Crystal  System  Functional  Remark  Result
hexagonal cadmium(0001) on tetragonal silver aluminum sulfide (110)  -  r2SCAN+rVV10 with HSE06 band edges  this method failed a lab check: a barrier's change between two metals on one substrate  electron Schottky barrier 1.28 eV; hole Schottky barrier 1.92 eV
cubic chromium(110) on trigonal titanium disulfide (0001)  -  r2SCAN+rVV10 with HSE06 band edges  this method failed a lab check: a barrier's change between two metals on one substrate  electron Schottky barrier 0.23 eV; hole Schottky barrier 0.38 eV
YSi on Si(110), with segregated As  -  r²SCAN  -  interface energy 0.67 J m-2
Ia-3 La2O3(110) on Fm-3m Pt(110)  -  r2SCAN+rVV10  this method missed its lab check  out-of-plane high-frequency dielectric constant of the film 4.03
Pb$_3$Cu/a-Al$_2$O$_3$ stack  -  r2SCAN with HSE06 band edges  a learned potential made the glass; doubtful  hole Schottky barrier 4.295 eV
gallium nitride with an a-Ga$_{0.6}$P$_{0.4}$O$_{1.9}$ overlayer  -  r2SCAN with hybrid band edges  a learned potential made the glass; this method failed a lab check: barrier for electrons  CBO (Ga$_{0.6}$P$_{0.4}$O$_{1.9}$ − GaN) 2.202 eV
silicon(100) with an epitaxial strontium titanate overlayer, with 0 added O atoms  -  r2SCAN with dielectric-dependent hybrid r2SCAN band edges  this method failed its lab check  VBO (Si − SrTiO$_3$) 2.40 eV; IPE barrier Φ$_e$ 1.36 eV
largely disordered Ba$_3$Nb/a-HfO$_2$ stack, with 4.5 O/nm² at the interface  -  r²SCAN  a learned potential made the glass; this method failed its lab check  effective workfunction Φ$_{eff}$ 3.397 eV
triclinic CaGe$_2$O$_5$(010)/monoclinic ditellurium pentoxide (001) interface  -  r2SCAN+rVV10  -  W$_{sep}$ 1.00 J m-2; shortest interatomic distance across the interface 1.99 Å; interface dipole potential -0.34 eV
ScPt3 on InGaP2(110)  -  r2SCAN with HSE06 band edges  this method failed its lab check  electron Schottky barrier 0.52 eV; hole Schottky barrier 1.21 eV
tetragonal lead titanate (100)/monoclinic arsenic trisulfide (010) interface  -  r2SCAN+rVV10  -  W$_{sep}$ 0.54 J m-2; shortest interatomic distance across the interface 2.63 Å; interface dipole potential 0.43 eV
Ga$_{0.6875}$In$_{0.3125}$As–In$_{0.5}$Al$_{0.1875}$Ga$_{0.3125}$As heterointerface, (001) orientation, at the in-plane lattice constant of InP  -  HSE06 with spin–orbit coupling  -  CBO (In0.5Al0.1875Ga0.3125As − Ga0.6875In0.3125As) 0.172 eV; VBO (Ga0.6875In0.3125As − In0.5Al0.1875Ga0.3125As) 0.170 eV; computed bandgap of Ga0.6875In0.3125As 0.589 eV; computed bandgap of In$_{0.5}$Al$_{0.1875}$Ga$_{0.3125}$As 0.931 eV
ScIr/cadmium sulfide (000$\bar{1}$)  -  r2SCAN with HSE06 band edges  this method failed its lab check  electron Schottky barrier 0.92 eV; hole Schottky barrier 1.24 eV
RhSn/6H-SiC(000$\bar{1}$)  -  r2SCAN with HSE06 band edges  this method failed its lab check  electron Schottky barrier 1.28 eV; hole Schottky barrier 1.63 eV
BaCa/a-SiO$_2$ stack  -  r2SCAN with HSE06 band edges  a learned potential made the glass; doubtful  hole Schottky barrier 6.402 eV
trigonal silicon nitride (10$\bar{1}$0)/trigonal SrMg$_2$Bi$_2$(10$\bar{1}$1) interface  -  r2SCAN+rVV10  -  W$_{sep}$ 1.81 J m-2; shortest interatomic distance across the interface 2.05 Å; interface dipole potential 0.43 eV
trigonal CaMg$_2$Sb$_2$(0001)/tetragonal Th$_2$N$_2$Te(103) interface  -  r2SCAN+rVV10  -  W$_{sep}$ 1.08 J m-2; shortest interatomic distance across the interface 2.06 Å; interface dipole potential 0.25 eV
VNi$_2$/cadmium sulfide (10$\bar{1}$0)  -  r²SCAN  -  interface energy 0.89 J m-2
tetragonal copper gallium diselenide (110)/cubic beryllium telluride (110) stack  -  HSE06  this method missed its lab check  CBO (CuGaSe$_2$ − BeTe) -1.24 eV
orthorhombic strontium hafnate (101)/hexagonal ruthenium(10$\bar{1}$0) interface  -  r2SCAN+rVV10  an idealized interface; this method failed its lab check  inverse interfacial capacitance density in the optical limit -0.6 m²/F; clamped-ion EOT penalty -0.2 Å
β-Ga$_2$O$_3$–β-AlGaO$_3$ heterointerface, (001) orientation, at the in-plane lattice constant of β-Ga$_2$O$_3$  -  a dielectric-dependent hybrid with spin–orbit coupling  -  CBO (β-AlGaO$_3$ − β-Ga$_2$O$_3$) 0.863 eV; computed bandgap of β-Ga$_2$O$_3$ 5.041 eV; computed bandgap of β-AlGaO$_3$ 6.044 eV
single-layer molybdenum disulfide with an a-Hf$_2$Ta$_2$O$_9$ overlayer  -  r²SCAN  a learned potential made the glass; this method failed its lab check  gate insulator density ρ$_{ins}$ 7.559 g/cc; ion-clamped dielectric constant of the insulator 3.904
orthorhombic lanthanum yttrium oxide (100)/tetragonal copper aluminum ditelluride (110) stack  -  r2SCAN+rVV10 with HSE06 band edges  -  VBO (LaYO$_3$ − CuAlTe$_2$) -2.63 eV; CBO (LaYO$_3$ − CuAlTe$_2$) 1.61 eV
Mg substituting for Ge or Si at the Si$_{0.5}$Ge$_{0.5}$/Si(110) heterointerface  1.19×10¹⁴ cm⁻²  r²SCAN  another sort of site lies lower; the alloy is an ordered stand-in  relative energy E$_{rel}$ at the silicon site in the 1st atomic plane of Si$_{0.5}$Ge$_{0.5}$ (main interface site taken as zero) 0.18 eV; energy at the Si site in the second atomic layer of Si$_{0.5}$Ge$_{0.5}$ relative to the main interface site 0.00 eV; energy at the Ge site in the second atomic layer of Si$_{0.5}$Ge$_{0.5}$ relative to the main interface site 0.02 eV; energy for Ge-site substitution in the Si$_{0.5}$Ge$_{0.5}$ interior with respect to the main interfacial site -0.03 eV; energy for Si-site substitution in the Si$_{0.5}$Ge$_{0.5}$ interior with respect to the main interfacial site -0.02 eV